DFT results

HSE06 run on PbSi3Ge4 (space group R3m), -1.5% biaxial strain in the (0001) plane finished: theoretical band gap = 0.00 eV